Simulation summary

## VCo3 [P63/mmc]
r2SCAN+D4 results
spin moment of V: 1.17 μB
spin moment of Co: 1.19 μB

## orthorhombic KV$_4$O$_{10}$ [#63]
r2SCANh results
spin moment of V: 0.29 μB